First-principles data

## (101)-oriented alpha-cristobalite SiO2 with 4.9 Q3 Si-OH surface sites per nm², band of the O-H stretch of weakly hydrogen-bonded OH bonded to Si (the higher in wavenumber of 2 such; one mode per cell) at the reacting site before the step Mg-O-H* + Hf(NMe2)4 → Mg-O-Hf(NMe2)3* + HNMe2 (earlier: MgCp2 binds at O-H and loses Cp as CpH, then H2O replaces the grafted group's Cp with OH, releasing CpH), simulation cell of 1.6 nm²
PBEsol results
remark: not checked against measurements; other bonds also changed, which the equation doesn't show
infrared intensity per cell for polarization perpendicular to the surface: 11 km/mol

## diffusion of the pair of substitutional Sn and a vacancy on Al sites along the Σ5 (310)[001] symmetric tilt grain boundary in CsCl-type IrAl
r²SCAN results
remark: not checked against measurements
Em along [001]: 2.18 eV
Em along [1-30]: 4.92 eV
lowest-direction migration energy relative to bulk: -0.36 eV
migration barrier in the easiest direction minus the bulk's, plus the segregation energy: -2.01 eV

## bare α-Al2O3(0001), Si atom (bonded to 2 F, and to O of the surface) of intact adsorbed SiF2, coverage 0.73 per nm²
r2SCAN ΔSCF on r2SCAN+rVV10 geometries results
remark: its lab check passed, but had no case like this; partly dissociated, with a bond stretched by over 18%; at best metastable, as a reacted form is lower
EB(Si 2p3/2) (adsorbate-free surface E_vac = 0, calibrated to one experimental line): 107.44 eV

## monolayer of MoS2, then modified (S replaced by 2 O: 5.7 per nm²), recoil ejection of SO3 from the surface, kick along the outward normal to the group SO3 as a whole with ligands that it shared with its neighbours, which has 1 S-O and 1 O-Mo bonds to the surface and whose S lies 0.71 Å below the highest atom, 1.40 nm² cell at 0 K
r2SCAN molecular dynamics results
remark: not checked against measurements; may be off, as the trajectory didn't conserve energy well; the threshold for a recoil of one of its atoms alone could be quite different
critical recoil energy: 1.90 eV
threshold recoil energy / frozen-atom removal energy: 0.58